Calculated properties

compound & case & method & remark & ¹⁷O C_Q [MHz] \\
\hline
amorphous InGaZnO$_4$ (a-InGaZnO$_4$) & O atom (bonded to 2 Ga and 1 Zn; 2.91 Å from the defect) at an O vacancy holding two H (charge +2; as one H on metal and a hydroxyl; the missing O was bonded to 3 In and 1 Ga; nearest metals In at 2.1 Å, In at 2.2 Å, Ga at 2.3 Å, In at 2.4 Å and Ga at 3.4 Å) & HSE06 on r2SCAN geometries & such values missed their lab check; a learned potential made the glass & 5.58 \\